Computed values

Crystal	Space group	Case	Method	Volume [Å³ per atom]
BaLa₂FeS₅	I4/mcm	without spin polarization	DFT-r2SCAN	23.4
AlPSiS	P3m1	-	PET-OMAD-S+D3(BJ) (machine-learned potential)	19.4
ZnRhSi₂	P4/nmm	+4.5% uniaxial deformation along [010]	DFT-HSE06	14.6
Ru₄Cu	Immm	-	DFT-r2SCAN	13.3